First-principles data

r²SCAN run on Nb₂₉Se₆S₄ (#12) finished: mean surface energy of the equilibrium shape = 0.72 J/m², share of the equilibrium shape on its main form of face = 64 %, flatness of the equilibrium shape = 4.26, elongation of the equilibrium shape = 1.04, sphericity of the equilibrium shape = 0.65, formation energy of a 5 nm particle = -0.358 eV per atom
r²SCAN run on Zr₅Cd₄PbB₈ (#187) finished: mean surface energy of the equilibrium shape = 0.69 J/m², share of the equilibrium shape on its main form of face = 75 %, elongation of the equilibrium shape = 1
r²SCAN run on Rb₃YTeO₆ (#167) finished: mean surface energy of the equilibrium shape = 0.46 J/m², share of the equilibrium shape on its main form of face = 73 %, flatness of the equilibrium shape = 1, elongation of the equilibrium shape = 3.07, sphericity of the equilibrium shape = 0.81, formation energy of a 5 nm particle = -1.986 eV per atom
r²SCAN run on Ti₄Co₇Si₆ (#229) finished: mean surface energy of the equilibrium shape = 2.53 J/m², flatness of the equilibrium shape = 1, elongation of the equilibrium shape = 1, sphericity of the equilibrium shape = 0.97, formation energy of a 5 nm particle = -0.421 eV per atom
r²SCAN run on Hf₆O₁₁F₂ (#2) finished: mean surface energy of the equilibrium shape = 0.52 J/m², share of the equilibrium shape on its main form of face = 74 %, flatness of the equilibrium shape = 5.41, elongation of the equilibrium shape = 1.15, sphericity of the equilibrium shape = 0.56, formation energy of a 5 nm particle = -3.709 eV per atom
r²SCAN run on scheelite-type YVO₄ finished: mean surface energy of the equilibrium shape = 1.02 J/m², share of the equilibrium shape on its main form of face = 28 %, flatness of the equilibrium shape = 1.27, elongation of the equilibrium shape = 1, sphericity of the equilibrium shape = 0.94, formation energy of a 5 nm particle = -3.175 eV per atom
r2SCAN+rVV10 run on CaTe2 (Pnnm) finished: mean surface energy of the equilibrium shape = 0.43 J/m², share of the equilibrium shape on its main form of face = 46 %, flatness of the equilibrium shape = 1.09, elongation of the equilibrium shape = 1.12, sphericity of the equilibrium shape = 0.92, formation energy of a 5 nm particle = -1.028 eV per atom
r²SCAN run on V₅S₉ (#5) finished: mean surface energy of the equilibrium shape = 0.25 J/m², share of the equilibrium shape on its main form of face = 64 %, flatness of the equilibrium shape = 1.5, elongation of the equilibrium shape = 1, sphericity of the equilibrium shape = 0.79, formation energy of a 5 nm particle = -1.048 eV per atom
r2SCAN+rVV10 run on CsTi₇Bi₃ (#164) finished: mean surface energy of the equilibrium shape = 0.39 J/m², share of the equilibrium shape on its main form of face = 76 %, flatness of the equilibrium shape = 6.25, elongation of the equilibrium shape = 1, sphericity of the equilibrium shape = 0.56, formation energy of a 5 nm particle = -0.116 eV per atom
r2SCAN+rVV10 run on Na₃TaTe₄ (#31) finished: mean surface energy of the equilibrium shape = 0.26 J/m², flatness of the equilibrium shape = 1.18
r²SCAN run on Li₂CdTiO₄ (#121), face: (0 0 1) finished: mean surface energy of the equilibrium shape = 1.04 J/m², share of the equilibrium shape on its main form of face = 46 %, flatness of the equilibrium shape = 1.26, elongation of the equilibrium shape = 1, sphericity of the equilibrium shape = 0.93, formation energy of a 5 nm particle = -2.320 eV per atom
r²SCAN run on CsTi₁₅O₆N₁₂ (#162), face: (2 -1 4) finished: mean surface energy of the equilibrium shape = 0.62 J/m², share of the equilibrium shape on its main form of face = 62 %, flatness of the equilibrium shape = 3.78, elongation of the equilibrium shape = 1, sphericity of the equilibrium shape = 0.66, formation energy of a 5 nm particle = -2.197 eV per atom
r²SCAN run on ZrNbRu₂ (#225) finished: mean surface energy of the equilibrium shape = 1.97 J/m², flatness of the equilibrium shape = 1, elongation of the equilibrium shape = 1, sphericity of the equilibrium shape = 0.93, formation energy of a 5 nm particle = -0.191 eV per atom
r2SCAN+rVV10 run on La₂Te₃ (#70) finished: mean surface energy of the equilibrium shape = 0.47 J/m², share of the equilibrium shape on its main form of face = 46 %, flatness of the equilibrium shape = 1.08, elongation of the equilibrium shape = 1.02, sphericity of the equilibrium shape = 0.86, formation energy of a 5 nm particle = -1.619 eV per atom
r2SCAN+rVV10 run on CsIn₂Sb₃ (#6) (remark: with most of the surface rearranged) finished: mean surface energy of the equilibrium shape = 0.38 J/m², share of the equilibrium shape on its main form of face = 32 %, flatness of the equilibrium shape = 1.33, elongation of the equilibrium shape = 1.06, sphericity of the equilibrium shape = 0.91, formation energy of a 5 nm particle = -0.193 eV per atom
r²SCAN run on NdTaO₄ (#14) finished: mean surface energy of the equilibrium shape = 0.90 J/m², share of the equilibrium shape on its main form of face = 39 %, flatness of the equilibrium shape = 1.09, elongation of the equilibrium shape = 1.02, sphericity of the equilibrium shape = 0.89, formation energy of a 5 nm particle = -3.372 eV per atom
r²SCAN run on Ba₃TiO₅ (#123) finished: mean surface energy of the equilibrium shape = 0.61 J/m², share of the equilibrium shape on its main form of face = 42 %, flatness of the equilibrium shape = 1.44, elongation of the equilibrium shape = 1, sphericity of the equilibrium shape = 0.84, formation energy of a 5 nm particle = -3.064 eV per atom
r²SCAN run on RbScF4 (Cmc21), face: (2 0 1) finished: mean surface energy of the equilibrium shape = 0.28 J/m²
r2SCAN+rVV10 run on CuZn₄S₄Cl (#198) finished: mean surface energy of the equilibrium shape = 0.59 J/m², flatness of the equilibrium shape = 1, elongation of the equilibrium shape = 1, sphericity of the equilibrium shape = 0.93, formation energy of a 5 nm particle = -0.781 eV per atom
r²SCAN run on Sc3O (P-3m1) finished: mean surface energy of the equilibrium shape = 0.75 J/m², share of the equilibrium shape on its main form of face = 56 %, flatness of the equilibrium shape = 2.88, elongation of the equilibrium shape = 1, sphericity of the equilibrium shape = 0.76, formation energy of a 5 nm particle = -1.398 eV per atom
GGA-PBEsol run on PtAg (#187), face: (0 0 1) finished: mean surface energy of the equilibrium shape = 1.52 J/m², share of the equilibrium shape on its main form of face = 32 %, flatness of the equilibrium shape = 1.04, elongation of the equilibrium shape = 1, sphericity of the equilibrium shape = 0.94, formation energy of a 5 nm particle = 0.154 eV per atom
r²SCAN run on KTa10Nb4S4 (P4/mmm) finished: mean surface energy of the equilibrium shape = 0.70 J/m², share of the equilibrium shape on its main form of face = 72 %, flatness of the equilibrium shape = 5.08, elongation of the equilibrium shape = 1, sphericity of the equilibrium shape = 0.61, formation energy of a 5 nm particle = -0.378 eV per atom
r²SCAN run on V₅B₂HSe (#140), face: (0 0 1) finished: mean surface energy of the equilibrium shape = 2.15 J/m², share of the equilibrium shape on its main form of face = 31 %, flatness of the equilibrium shape = 1.42, elongation of the equilibrium shape = 1, sphericity of the equilibrium shape = 0.93, formation energy of a 5 nm particle = -0.481 eV per atom
r²SCAN run on Sr₃Co₈Si₄ (#139) finished: mean surface energy of the equilibrium shape = 0.74 J/m², share of the equilibrium shape on its main form of face = 60 %, flatness of the equilibrium shape = 3.22, elongation of the equilibrium shape = 1, sphericity of the equilibrium shape = 0.74, formation energy of a 5 nm particle = -0.153 eV per atom